Computed values

Au5Ba4Ge3 (space group Cm), neutral vacancy on the gold sublattice (next to 3 Ge), supercell of 36 atoms by r²SCAN+SOC → mean density of states in a window of roughly ±0.4 eV centred on E_F 0.397 states/eV per atom
HfTi2Ru6Fe3C3 (space group C2/m) by GGA-PBEsol → mean density of states in a window of roughly ±0.4 eV centred on E_F 0.484 states/eV per atom, enthalpy of mixing ΔH_mix from the P4/mmm end members HfRu2FeC and TiRu2FeC 2.749 meV/atom
SnSTe (space group I41md), arsenic at the tellurium position, sublattice concentration 1/8 by r²SCAN → mean density of states in a window of roughly ±0.4 eV centred on E_F 0.297 states/eV per atom
NiHfP (space group P-6m2) by r²SCAN → mean density of states in a window of roughly ±0.4 eV centred on E_F 0.456 states/eV per atom
Co3RuTa2 (space group P63/mmc), neutral vacancy on the tantalum sublattice, supercell of 36 atoms by optPBE-vdW → mean density of states in a window of roughly ±0.4 eV centred on E_F 1.181 states/eV per atom, total spin moment per cell 0.007 Bohr magnetons, largest on-site spin moment 0.000 Bohr magnetons
ZnIr7 (space group Fm-3m), neutral zinc-on-iridium antisite (next to 12 Ir), supercell of 32 atoms by r²SCAN → mean density of states in a window of roughly ±0.4 eV centred on E_F 0.743 states/eV per atom
VCr2AlB4 (space group Pmmm) by GGA-PBEsol → mean density of states in a window of roughly ±0.4 eV centred on E_F 0.383 states/eV per atom
Nb3Te4 (space group P63/m), gold at the niobium position, doped with 8.33% gold by HSE → mean density of states in a window of roughly ±0.4 eV centred on E_F 0.240 states/eV per atom
FeMn3Hf2 (space group R-3m), neutral hafnium-on-iron antisite, supercell of 24 atoms by r²SCAN (remark: doubtful: the average over energy may be far from the value at the Fermi level itself, and can even change the other way) → mean density of states in a window of roughly ±0.4 eV centred on E_F 0.893 states/eV per atom
Ru2YbSi2 (space group I4/mmm), neutral vacancy on the silicon sublattice, supercell of 25 atoms by BEEF-vdW → mean density of states in a window of roughly ±0.4 eV centred on E_F 0.595 states/eV per atom
La2Pd4AgSi3 (space group P-4m2) by r²SCAN+SOC → mean density of states in a window of roughly ±0.4 eV centred on E_F 0.531 states/eV per atom
Cu5Pt4 (space group I4/mmm) by GGA-PBEsol → mean density of states in a window of roughly ±0.4 eV centred on E_F 0.770 states/eV per atom